First-principles data

| formula | symmetry | system | functional | remark | result |
|---|---|---|---|---|---|
| LuScS₂Br₂ | Pmm2, #25 | atomically thin sheet, N = 2 layers | optB88-vdW | doubtful | IP 6.67 eV |
| Sc₄PS₄ | I4/m, #87 | (110) surface plane, slab thickness = 11.5 Å | DFT (LDA) | doubtful: it includes the strain energy of another functional's geometry | specific surface energy 1.30 J m-2 |
| Ta₂Rh₅Ni | Pbam, #55 | neutral V_Rh (site 3 of 3), pure-element reservoirs, 32-atom supercell | vdW-DF2 | doubtful: it includes the strain energy of another functional's geometry | energy of formation 1.07 eV |
| HfZr₃O₈ | C222, #21 | Y_Zr (site 1 of 2), 1 of 12 replaced | DFT-HSE06 | - | total spin moment per cell 1 μ_B |
| Ba₂GaSnAs | P2₁/m, #11 | - | DFT-PBEsol | - | bulk modulus B 29 GPa |
| MgRh₄Zn₃ | R3̄m, #166 | (112̄0) surface plane, slab thickness = 10.6 Å | r2SCAN+rVV10 | - | specific surface energy 2.13 J m-2 |
| Hf2Ge | I4/mcm | Mg substituting for Ge, 1 in 8 | DFT-PBEsol | - | average DOS within approximately ±0.4 eV of the Fermi level 0.573 states/eV per atom |
| rutile VO2 | P42/mnm | (001) surface, 4.2 Å film | DFT-PBEsol | - | average DOS within approximately ±0.2 eV of the Fermi level 0.367 states/eV per atom; electron spin polarization in an energy window around EF 97.42 %; max. atomic spin moment ms 0.577 μ_B |